DFT results

formula  space group  theory  remark  result
Al2F9Sc(10-10) surface  P-3m1  r2SCAN  may be polar  surface energy per unit area 2.47 J m⁻²
Ba2Ir3O8  C2/m  PBEsol+DMFT at 600 K, paramagnetic  -  m*/m_band (DMFT) 1.56; coefficient of the T-linear electronic heat capacity per formula unit in DMFT 62.0 mJ/(mol K²); instantaneous local moment from dynamical mean-field theory 1.378 μ_B; DMFT persistent local moment 0.45 μ_B; calculated paramagnetic-phase band gap from dynamical mean-field theory 0.0 eV
Sc4GeS2  Cmcm  r2SCAN  -  shear modulus μ 52.2 GPa; Young's modulus 132 GPa
OSnTi3  Cmcm  r2SCAN  -  formation energy -1.31 eV/atom